Calculated properties

pristine (0001) facet of β-phase Si3N4, surface Si atom (bonded to 3 N, and to N of the adsorbate; 0.3 Å below the adsorbate-free surface's top heavy atom; one of 2 alike) beside intact adsorbed SiMe2(NMe2)2, coverage 0.67 per nm² by HSE06 ΔSCF on r2SCAN+rVV10 geometries (remark: its lab check passed, but had no case like this; the surface is metastable, as it has a lower form; at best metastable, as a reacted form is lower) => EB(Si 2p3/2) (adsorbate-free surface E_vac = 0, calibrated to one experimental line) 106.94 eV, Si 2p3/2 binding energy shift relative to the substrate peak 0.13 eV
bare Si(100) in the p(2×2) buckled-dimer reconstruction, surface Si atom (bonded to 3 Si, and to N of the adsorbate; 0.3 Å below the adsorbate-free surface's top heavy atom; one of 2 alike) beside the adsorbed product of the step Ti(NMe2)4 → Ti(NMe2)3* + NMe2*, coverage 0.85 per nm² by HSE06 ΔSCF on r2SCAN+rVV10 geometries (remark: its lab check passed, but had no case like this; the product may have lower forms) => EB(Si 2p3/2) (adsorbate-free surface E_vac = 0, calibrated to one experimental line) 104.80 eV, Si 2p3/2 binding energy shift relative to the substrate peak 0.51 eV